| Formula | Case | Functional | Remark | Energy change from the stoichiometric interface (relative to F2 at 0 K, uncorrected) [eV per F added] |
|---|---|---|---|---|
| orthorhombic (Pca2_1) Hf0.5Zr0.5O2(111) ferroelectric capacitor with Ru(0001) electrodes at zero bias | 6 cation planes thick, ordered alloy, hcp Ru strained to fit the film, abrupt single-domain model, polarization counted from cubic fluorite, with 1/2 F added for each outermost cation at its top interface, polarized away from the top interface | PBEsol with a finer k-mesh on r2SCAN+rVV10 geometries | not checked against measurements; includes any change in the interface's reconstruction | -3.06 |
| orthorhombic (Pca2_1) Hf0.5Zr0.5O2(001) ferroelectric capacitor with Mo(110) electrodes at zero bias | 8 cation planes thick, ordered alloy, bcc Mo strained to fit the film, abrupt single-domain model, polarization counted from cubic fluorite, with 1/2 F added for each outermost cation at its top interface, polarized toward the top interface | LDA on r2SCAN+rVV10 geometries | not checked against measurements; includes any change in the interface's reconstruction | -4.43 |
| parallel-plate capacitor of wurtzite-type Al0.67Sc0.33N(0001) with both Al(111) plates grounded | 8 cation planes thick, ordered alloy with zigzag chains of the rarer cation, fcc Al strained to fit the film, abrupt single-domain model, with 1/3 F added for each outermost cation at its top interface, polarized toward the top interface | PBEsol on r2SCAN+rVV10 geometries | not checked against measurements; an electrode reconstructed; an electrode reconstructed in the reference capacitor; includes any change in the interface's reconstruction | -3.91 |